DFT results

GGA-PBEsol gives niobium digermanide (space group I4/mmm, #139) a bulk resistivity at room temperature of 11.5 μΩ·cm. In the lab, NbGe2 (CrSi2 type, P6222) shows a resistivity of 67 μΩ cm (298 K).
GGA-PBEsol predicts that titanium nitride (remark: doubtful: two programs disagree under PBEsol) has a bulk resistivity at room temperature of 14.2 μΩ·cm. As measured, it has a resistivity of 21.7 μΩ cm (fcc, 293 K).